Computed values

crystal & symmetry & system & method & remark & highest zone-center phonon [cm⁻¹] \\
\hline
MgLiSn & F-43m & - & r2SCAN & without LO-TO splitting & 392 \\
zirconium diselenide & P-3m1 & -3% uniaxial strain parallel to [11-20] & PBE+D3(BJ) & without LO-TO splitting & 255 \\